Calculated properties

Within scalar-relativistic LDA, the Na–Sb pair (neutral atoms, isolated) (lowest electronic state found, head-on collision, vs. center-of-mass energy) (remark: not checked against measurements) is found to have a closest-approach distance at 1 eV of 2.055 Å, a closest-approach distance at 3 eV of 1.878 Å, a closest-approach distance at 10 eV of 1.565 Å, a closest-approach distance at 30 eV of 1.268 Å, a closest-approach distance at 100 eV of 0.990 Å and a closest-approach distance at 300 eV of 0.752 Å.
Within scalar-relativistic MP2, an isolated pair of neutral Na and Rh atoms (lowest electronic state found, head-on collision, by centre-of-mass energy) (remark: not checked against measurements) is found to have a closest-approach distance at 1000 eV of 0.4947 Å and a closest-approach distance at 3000 eV of 0.3265 Å.
the Cr–Pb pair (neutral atoms, isolated) (lowest electronic state found, head-on collision, vs. center-of-mass energy) was studied in scalar-relativistic CCSD(T) (remark: not checked against measurements), where its closest-approach distance at 300 eV equals 0.895 Å and its closest-approach distance at 1000 eV equals 0.657 Å.
Within scalar-relativistic r2SCAN, the Ti–W pair (neutral atoms, isolated) (lowest electronic state found, head-on collision, vs. center-of-mass energy) (remark: not checked against measurements) is found to have a closest-approach distance at 300 eV of 0.836 Å, a closest-approach distance at 1000 eV of 0.621 Å and a closest-approach distance at 3000 eV of 0.445 Å.
an isolated pair of neutral P and Rh atoms (lowest electronic state found, head-on collision, by centre-of-mass energy) was studied in scalar-relativistic CCSD(T) (remark: not checked against measurements), where its closest-approach distance at 1 eV equals 1.585 Å, its closest-approach distance at 3 eV equals 1.528 Å, its closest-approach distance at 10 eV equals 1.402 Å, its closest-approach distance at 30 eV equals 1.227 Å, its closest-approach distance at 100 eV equals 0.997 Å and its closest-approach distance at 300 eV equals 0.777 Å.
Within scalar-relativistic Hartree-Fock, the Re–Hg pair (neutral atoms, isolated) (lowest electronic state found, head-on collision, vs. center-of-mass energy) (remark: not checked against measurements) is found to have a closest-approach distance at 300 eV of 1.025 Å, a closest-approach distance at 1000 eV of 0.782 Å and a closest-approach distance at 3000 eV of 0.590 Å.
Within scalar-relativistic PBE0, the Sr–Re pair (neutral atoms, isolated) (lowest electronic state found, head-on collision, vs. center-of-mass energy) (remark: not checked against measurements) is found to have a closest-approach distance at 300 eV of 0.942 Å, a closest-approach distance at 1000 eV of 0.699 Å and a closest-approach distance at 3000 eV of 0.515 Å.
an isolated pair of neutral Mo and Pd atoms (lowest electronic state found, head-on collision, by centre-of-mass energy) was studied in scalar-relativistic CCSD(T) (remark: not checked against measurements), where its closest-approach distance at 10 eV equals 1.597 Å, its closest-approach distance at 30 eV equals 1.382 Å, its closest-approach distance at 100 eV equals 1.136 Å, its closest-approach distance at 300 eV equals 0.914 Å, its closest-approach distance at 1000 eV equals 0.688 Å and its closest-approach distance at 3000 eV equals 0.4879 Å.
Within scalar-relativistic Hartree-Fock, the He–Si pair (neutral atoms, isolated) (lowest electronic state found, head-on collision, vs. center-of-mass energy) (remark: not checked against measurements) is found to have a closest-approach distance at 1 eV of 1.608 Å, a closest-approach distance at 3 eV of 1.259 Å, a closest-approach distance at 10 eV of 0.978 Å, a closest-approach distance at 30 eV of 0.756 Å, a closest-approach distance at 100 eV of 0.524 Å and a closest-approach distance at 300 eV of 0.3169 Å.
Within scalar-relativistic r2SCAN, the Al–Sc pair (neutral atoms, isolated) (lowest electronic state found, head-on collision, vs. center-of-mass energy) (remark: not checked against measurements) is found to have a closest-approach distance at 1000 eV of 0.4265 Å and a closest-approach distance at 3000 eV of 0.2688 Å.
Within scalar-relativistic CCSD(T), the Mo–Ru pair (neutral atoms, isolated) (lowest electronic state found, head-on collision, vs. center-of-mass energy) (remark: not checked against measurements; less sure, as one determinant describes the pair poorly) is found to have a closest-approach distance at 1 eV of 1.635 Å, a closest-approach distance at 3 eV of 1.585 Å, a closest-approach distance at 10 eV of 1.479 Å, a closest-approach distance at 30 eV of 1.325 Å and a closest-approach distance at 100 eV of 1.112 Å.
the Cr–Ga pair (neutral atoms, isolated) (lowest electronic state found, head-on collision, vs. center-of-mass energy) was studied in scalar-relativistic r2SCAN (remark: not checked against measurements), where its closest-approach distance at 1000 eV equals 0.530 Å and its closest-approach distance at 3000 eV equals 0.3741 Å.
an isolated pair of neutral Kr and Zr atoms (lowest electronic state found, head-on collision, by centre-of-mass energy) was studied in scalar-relativistic LDA (remark: not checked against measurements), where its closest-approach distance at 1000 eV equals 0.632 Å and its closest-approach distance at 3000 eV equals 0.4536 Å.
an isolated pair of neutral Ti and Sb atoms (lowest electronic state found, head-on collision, by centre-of-mass energy) was studied in scalar-relativistic PBE0 (remark: not checked against measurements), where its closest-approach distance at 1000 eV equals 0.608 Å and its closest-approach distance at 3000 eV equals 0.4227 Å.
Within scalar-relativistic Hartree-Fock, an isolated pair of neutral Mn and I atoms (lowest electronic state found, head-on collision, by centre-of-mass energy) (remark: not checked against measurements) is found to have a closest-approach distance at 1 eV of 2.046 Å, a closest-approach distance at 3 eV of 1.945 Å, a closest-approach distance at 10 eV of 1.729 Å, a closest-approach distance at 30 eV of 1.452 Å, a closest-approach distance at 100 eV of 1.143 Å and a closest-approach distance at 300 eV of 0.877 Å.
a neutral Sc atom interacting with a second neutral Sc atom in vacuum (lowest electronic state found, head-on collision, vs. center-of-mass energy) was studied in scalar-relativistic r2SCAN (remark: not checked against measurements), where its closest-approach distance at 1000 eV equals 0.4826 Å and its closest-approach distance at 3000 eV equals 0.3208 Å.